Formula & Symmetry & System & Theory & Remark & Result \\
\hline
ordered Ga0.25Al0.75P & P-43m, #215 & chromium interstitial defect, chemically ordered alloy & hybrid DFT (HSE06) & a lower state may be missing; this method missed its lab check & q_min (lowest stable charge state) 0.00 e \\
Sr-doped polar orthorhombic Hf0.5Zr0.5O2 (Pca2₁) with Sr on 3.12% of cation sites and charge-compensating vacancies on 1.56% of O sites & - & (111) film biaxially strained by -3%, one Zr16Hf15SrO63 SQS, P reversal in 32 f.u., lowest path found, path unconstrained & r2SCAN+rVV10 & - & saddle-point volume per cation site 32.67 Å^3; calculated band gap E_g (at the transition state) 4.13 eV \\